First-principles data

DFT-r2SCAN predicts that a neutral strontium vacancy (site 1 of 2) in monoclinic NaSr2LaS4 [#10] (32-atom cell, from the pure elements) has a ΔE_f of 7.62 eV.